Computed values

r²SCAN gives an O atom (bonded to 1 In and 3 Zn at 1.92 to 2.15 Å) in InGaZnO4 (amorphous, quench rate = 3 K/ps) (quenched structure 8, no defects) (remark: such values missed their lab check; a learned potential made the glass) a quadrupole coupling C_Q of ¹⁷O of 1.03 MHz and a field-gradient asymmetry η of 0.82.